DFT results

Compound, Space group, Theory, Result, experiment
thallium tetrathiophosphate, No. 160, HSE06, theoretical E_g (direct) 2.22 eV, "Tl3PS4 (Pnma): band gap 2.2 eV (from P K emission and absorption edges, error 0.3 eV, X-ray emission and absorption)"
CoPdF4, P21/c, r2SCAN+U, mass density 5.22 g/cm³; formation energy ΔE_cp relative to the most competing phases 11 meV/atom, -